First-principles data

α-RhBi4(110) surface | r2SCAN+rVV10 (remark: perhaps lowered by a distortion) | specific surface energy: 0.64 J m⁻²
hexagonal In3 Ni2 Sr1(11-20) surface in #191, spin-restricted | r2SCAN | specific surface energy: 0.90 J m⁻²
rhombohedral Be8 Cu3 Zn1(10-11) surface in #160 | r2SCAN | specific surface energy: 2.23 J m⁻²
Co2FeSi in Cmcm, (130) surface | r2SCAN | specific surface energy: 2.46 J m⁻²
L12 Cu3Au in Pm-3m, (100) surface | r2SCAN | specific surface energy: 1.54 J m⁻²
trigonal Ti2 W1(11-20) surface in #164 | r2SCAN | specific surface energy: 2.33 J m⁻²
tetragonal ordered BeSn0.5Si0.5As2(114) surface in #82 | r2SCAN (remark: may be polar) | specific surface energy: 0.98 J m⁻²
rhombohedral Bi1 Mg1 O3(2-1-13) surface in #146 | r2SCAN (remark: may be polar) | specific surface energy: 0.66 J m⁻²
trigonal As1 K1 S2 Sc2(01-12) surface in #164 | r2SCAN+rVV10 | specific surface energy: 0.62 J m⁻²
monoclinic Al2 Ni10 Y5(001) surface in #8, spin-restricted | r2SCAN | specific surface energy: 1.66 J m⁻²
orthorhombic Al3 Ca1(041) surface in #63 | r2SCAN | specific surface energy: 0.78 J m⁻²
rhombohedral Fe8 Ga1(0001) surface in #148 | r2SCAN | specific surface energy: 2.55 J m⁻²